Calculated properties

reaction 7/2 Ti(N(CH3)2)2Cl2(g) + 1/2 Si2Cl6(g) → TiSi(s) + 5/2 TiCl4(g) + 7 CH3NCH2(g) + 7/2 H2(g); ωB97M(2) with measured sublimation enthalpies and rev-vdW-DF2's formation energy of the solid (remark: the same calculation in ωB97M-V missed its lab check); ΔH(298 K) of reaction: 9.49 eV
reaction 5 MoH2Cp2(g) + 3 SiH3N(CH3)2(g) → Mo5Si3(s) + 10 CpH(g) + 3 CH3NCH2(g) + 6 H2(g); ωB97M(2) with measured sublimation enthalpies and rev-vdW-DF2's formation energy of the solid (remark: the same calculation in ωB97M-V missed its lab check); ΔH(298 K) of reaction: 2.02 eV
reaction Ru(acac)2(CO)2(g) + Al(CH3)3(g) → RuAl(s) + 9/4 CHCCCH(g) + 6 CO(g) + 37/4 H2(g), acac: acetylacetonate; CCSD(T) with measured sublimation enthalpies and rev-vdW-DF2's formation energy of the solid; ΔH(298 K) of reaction: 14.48 eV
reaction MoH2Cp2(g) + 14 H2(g) → Mo(s) + 10 CH4(g); ωB97M-V with measured sublimation enthalpies (remark: this method missed its lab check); ΔH(298 K) of reaction: -11.38 eV
reaction Ni(CH2CHCH2)Cp(g) + 3 SiH4(g) → NiSi2(s) + CpH(g) + SiH3CH2CHCH2(g) + 4 H2(g); ωB97M(2) with measured sublimation enthalpies and rev-vdW-DF2's formation energy of the solid (remark: the same calculation in ωB97M-V missed its lab check); ΔH(298 K) of reaction: -0.82 eV
reaction 3/2 Al(C2H5)3(g) + IrCl(CO)3(g) → IrAl(s) + 1/2 Al(C2H5)Cl2(g) + 2 C2H4(g) + 2 C2H6(g) + 3 CO(g); ωB97M-V with measured sublimation enthalpies and rev-vdW-DF2's formation energy of the solid (remark: this method missed its lab check); ΔH(298 K) of reaction: -1.54 eV
reaction Co(tmeda)Cl2(g) + 4/21 O3(g) → Co(s) + 6/7 tmeda(g) + 2/7 HCN(g) + 4/7 CO(g) + 2 HCl(g), tmeda: tetramethylethylenediamine; ωB97M(2) with measured sublimation enthalpies (remark: the same calculation in ωB97M-V missed its lab check); ΔH(298 K) of reaction: 1.01 eV
reaction MoCl4(g) + 2 SiH3Cl(g) → MoSi2(s) + 6 HCl(g); ωB97M-V with measured sublimation enthalpies and rev-vdW-DF2's formation energy of the solid (remark: this method missed its lab check); ΔH(298 K) of reaction: -0.78 eV
reaction 1/2 [RuCl2(CO)3]2(g) + 2/3 AlH3(N(CH3)3)(g) → Ru(s) + 2/3 AlCl3(g) + 2/3 N(CH3)3(g) + 3 CO(g) + H2(g); ωB97M-V with measured sublimation enthalpies (remark: this method missed its lab check); ΔH(298 K) of reaction: -0.25 eV
overall reaction TiI4 (g) + 2SiCl4 (g) + 6H2 (g) → TiSi2 (s) + 8HCl (g) + 4HI (g); ωB97M(2) with measured sublimation enthalpies and rev-vdW-DF2's formation energy of the solid (remark: the same calculation in ωB97M-V missed its lab check); ΔH(298 K) of reaction: 8.36 eV
the reaction 1/3 [CuCl]3(g) → Cu(s) + 1/2 Cl2(g); CCSD(T) with measured sublimation enthalpies; ΔH(298 K) of reaction: 1.08 eV
the reaction 1/2 [CoCl2]2(g) + 5/6 Si3H8(g) → CoSi2(s) + 1/2 SiCl4(g) + 10/3 H2(g); ωB97M-V with measured sublimation enthalpies and rev-vdW-DF2's formation energy of the solid (remark: this method missed its lab check); ΔH(298 K) of reaction: -3.85 eV
reaction 3 Ni(tmeda)Cl2(g) + 1/2 [AlCl3]2(g) + 9/2 H2(g) → Ni3Al(s) + 3 tmeda(g) + 9 HCl(g), tmeda: tetramethylethylenediamine; CCSD(T) with measured sublimation enthalpies and rev-vdW-DF2's formation energy of the solid; ΔH(298 K) of reaction: 6.50 eV
the reaction Pt(MeCp)(CH3)3(g) + 9 N2H4(g) → Pt(s) + 9 HCN(g) + 8 H2(g) + 9 NH3(g); ωB97M(2) with measured sublimation enthalpies (remark: the same calculation in ωB97M-V missed its lab check); ΔH(298 K) of reaction: -2.35 eV
reaction 2 WOF4(g) + 3/4 Si2H6(g) → W(s) + WO2F2(g) + 3/2 SiF4(g) + 9/4 H2(g); ωB97M-V with measured sublimation enthalpies (remark: this method missed its lab check); ΔH(298 K) of reaction: -5.64 eV
reaction Rh(MeCp)(chd)(g) + 53/2 N2O(g) → Rh(s) + 12 CO2(g) + 5 H2(g) + 53/2 N2(g) + 5/2 H2O(g), chd: 1,3-cyclohexadiene; CCSD(T) with measured sublimation enthalpies; ΔH(298 K) of reaction: -80.78 eV
reaction 1/2 [ScI3]2(g) + 5/2 SiH4(g) → ScSi(s) + 3/2 SiI2(g) + 5 H2(g); ωB97M(2) with measured sublimation enthalpies and rev-vdW-DF2's formation energy of the solid (remark: the same calculation in ωB97M-V missed its lab check); ΔH(298 K) of reaction: 3.26 eV
reaction Sc(Me-amd)Cp2(g) + 3 [AlCl3]2(g) + 8 H2(g) → Al3Sc(s) + Al(Me-amd)Cl2(g) + 2 AlCp(g) + 16 HCl(g), Me-amd: N,N'-dimethylacetamidinate; ωB97M-V with measured sublimation enthalpies and rev-vdW-DF2's formation energy of the solid (remark: this method missed its lab check); ΔH(298 K) of reaction: 22.51 eV
reaction 3 RhF6(g) + 17/2 SiH3N(CH3)2(g) → Rh3Si4(s) + 9/2 SiF4(g) + 17/2 HN(CH3)2(g) + 17/2 H2(g); CCSD(T) with measured sublimation enthalpies and rev-vdW-DF2's formation energy of the solid; ΔH(298 K) of reaction: -59.88 eV
reaction 5 Ti(CH3)2Cp2(g) + 13 SiH3N(CH3)2(g) → Ti5Si3(s) + 10 cyclo[CH(SiH3)CHCHCHCH](g) + 13 CH3NCH2(g) + 5 C2H4(g) + 16 H2(g); ωB97M-V with measured sublimation enthalpies and rev-vdW-DF2's formation energy of the solid (remark: this method missed its lab check); ΔH(298 K) of reaction: 23.06 eV
reaction Ni(EtCp)2(g) + 28 H2O(g) → Ni(s) + 14 CO2(g) + 37 H2(g); ωB97M-V with measured sublimation enthalpies (remark: this method missed its lab check); ΔH(298 K) of reaction: 11.65 eV
the reaction Ni(tmeda)Cl2(g) + 2 [Al(CH3)2Cl]2(g) → NiAl(s) + 3 Al(CH3)Cl2(g) + tmeda(g) + 5 CH3(g), tmeda: tetramethylethylenediamine; ωB97M-V with measured sublimation enthalpies and rev-vdW-DF2's formation energy of the solid (remark: this method missed its lab check); ΔH(298 K) of reaction: 9.44 eV
reaction Ir(hfac)(CO)2(g) + 15/2 H2O2(g) → Ir(s) + 7 CO2(g) + 5 H2O(g) + 6 HF(g), hfac: hexafluoroacetylacetonate; ωB97M-V with measured sublimation enthalpies (remark: this method missed its lab check); ΔH(298 K) of reaction: -27.32 eV
reaction 31 Ni(Me-amd)2(g) + 12 SiHCl3(g) → Ni31Si12(s) + 62 CH3NC(CH3)NCH2(g) + 19 H2(g) + 36 HCl(g), Me-amd: N,N'-dimethylacetamidinate; ωB97M(2) with measured sublimation enthalpies and rev-vdW-DF2's formation energy of the solid (remark: the same calculation in ωB97M-V missed its lab check); ΔH(298 K) of reaction: 76.70 eV